Computed values

Crystal  Symmetry  Method  Lead of parallel spins over the best other order [meV per magnetic atom]
monoclinic BaMo2(PO4)3  No. 9  r2SCAN+U  -3